First-principles data

* Sb2Se3 [Pnma], titanium substituting for antimony (6-fold site), doped with 6.25% titanium: PBE+D3(BJ) cell length a 11.54 Å, b lattice parameter 3.991 Å, c 11.12 Å, average distance from the impurity site to the 6 nearest atoms 2.684 Å, ΔV_atom/V_atom -2.836 %
* TiHfNO [R3m]: MACE-MPA-0 (machine-learned potential) formation energy per atom -2.15 eV/atom